Calculated properties

LaMnZn2 (space group P4/mmm), -2% uniaxial strain along [100]
functional: LDA
density of states within about 0.2 eV of the Fermi level: 0.756 states/eV per atom
spin polarisation near the Fermi level: -14.87 %
largest spin moment on one atom: 3.587 μB

monoclinic Hf2ZrTiSi4 (space group No. 6), +1.6% equibiaxial strain in (010)
functional: revPBE
density of states within about 0.2 eV of the Fermi level: 0.287 states/eV per atom